crystal; space group; method; theoretical excess of the optical onset over the energy gap [eV]; lowest photon energy with direct absorption coefficient α_dir ≥ 10 μm⁻¹ [eV]; linear absorption coefficient (direct transitions, 589 nm) [per μm]; ideal solar cell efficiency for a 0.5 μm thick absorber with direct absorption only [%]
monoclinic Ba6Te3SeS2; No. 12; r2SCAN+rVV10 shifted to the HSE06 gap; 0.37; 3.01; 0.00; 7.0